Within isotropic Eliashberg theory in r2SCAN, NbTi3C2N2 (P4/mmm, tetragonal) (spin-orbit: if heavy) is found to have a Tc (iso. Eliashberg, r2SCAN, incl. any SOC correction) of 8.2 K.

CoBa2NaN2 (P4_2/mnm, tetragonal) was studied in r2SCAN, where its cell volume per atom equals 21.8 Å3/atom.